Computed values

We ran WC on L12 TiPd3 (Pm-3m) (+1.5% axial strain in the [111] direction) (remark: doubtful: the average over energy may be far from the value at the Fermi level itself, and can even change the other way) and found that its average DOS within approximately ±0.2 eV of the Fermi level is 0.605 states/eV per atom and its avg. Fermi velocity vF is 1.993 10⁵ m/s.
When Ba2AgAu4As3 (P-4m2) (on the lattice of Ba2AgAu4Sb3) is calculated with DFT-PBEsol (remark: without LO-TO splitting), the ω_max(Γ) is 143 cm-1.